Simulation summary

Task: estimate the DFT-HSE06 result for N-site Si (SiN) in GaN (neutral, 1 unpaired electron) (remark: from a small supercell, whose images affect the defect strongly).
Answer: nearest-neighbor Si–Ga distance 2.21 angstrom, k_stretch(Si–Ga) for the nearest Ga 12.6 eV/Å², interatomic distance r_Si–Ga (2nd nearest Ga) 2.21 angstrom, bond-stretching force constant between silicon and its 2nd closest gallium atom 13.8 eV/Å², Si–Ga distance (3rd nearest Ga atom) 2.22 angstrom and Si–Ga stretching force constant for the 3rd nearest Ga atom 11.0 eV/Å²